Calculated properties

formula; symmetry; case; method; remark; ballistic Landauer conductance per width [G₀/nm]; conductance per unit cross-section in the ballistic limit [×10¹⁵ S/m²]; ratio of ballistic conductance per cross-sectional area to that of the bulk; bulk-normalized conductivity (CRTA, same τ as bulk); ballistic conductance ratio G/G_clean (same crystallographic direction)
Rh; Fm-3m; free-standing 1.21 nm thick (110) film, 9 atomic layers, with 9.8 H atoms/nm² adsorbed in an ordered layer on the top face, 300 K, current along [001]; RPBE on rescaled r2SCAN geometries; "not checked against measurements; functionals differ widely on its moments"; 20.9; 1.32; 0.566; 0.312; 0.830